{"compound": "iridium", "space_group": "Fm-3m", "system": "solute element Mn at the (111)-oriented free surface, hcp-site manganese adatoms on the 12.5 Å wide terraces of non-reconstructed vicinal (332), spaced 8.1 Å apart parallel to the close-packed B step with triangular microfacets", "method": "GGA-PBEsol", "vertical distance above the unrelaxed terrace plane [Å]": 1.83, "d_min(Mn-Ir) [Å]": 2.47}
{"compound": "tungsten", "space_group": "Im-3m", "system": "solute element Ru at the (110)-oriented free surface, Ru adsorbed on the terrace of unreconstructed stepped (5 4 -1), with 11.6 Å terraces and step edges parallel to [1-11], one adatom every 8.2 Å along the step direction", "method": "GGA-PBEsol", "vertical distance above the unrelaxed terrace plane [Å]": 1.73, "d_min(Ru-W) [Å]": 2.39}
{"compound": "cobalt", "space_group": "Fm-3m", "system": "solute element Al at the (111)-oriented free surface, unreconstructed stepped (332) slab, type-B close-packed step edge with a triangular microfacet, terraces 11.3 Å across, terrace-adsorbed Al in the fcc hollow position, 7.3 Å of step per adatom", "method": "GGA-PBEsol", "vertical distance above the unrelaxed terrace plane [Å]": 1.82, "d_min(Al-Co) [Å]": 2.36}
{"compound": "copper", "space_group": "Fm-3m", "system": "solute element Zn at the (111)-oriented free surface, Zn adatom at an fcc hollow site on the terrace, unreconstructed vicinal (557) surface, A-type steps, terrace width 12.4 Å, one Zn per 7.6 Å of step length", "method": "GGA-PBEsol", "vertical distance above the unrelaxed terrace plane [Å]": 1.85, "d_min(Zn-Cu) [Å]": 2.41}
{"compound": "ruthenium metal", "space_group": "P6₃/mmc", "system": "atomic I_ads on the (0001) face, unreconstructed stepped (01-19) slab, B-type steps (close-packed, triangular microfacet) alternating with A-type, terraces 10.5 Å wide on average, I adatom on an fcc site at the centre of the terrace, 3-fold coordinated by terrace Ru, 8.1 Å of step per adatom", "method": "GGA-PBEsol", "vertical distance above the unrelaxed terrace plane [Å]": 2.13, "d_min(I-Ru) [Å]": 2.68}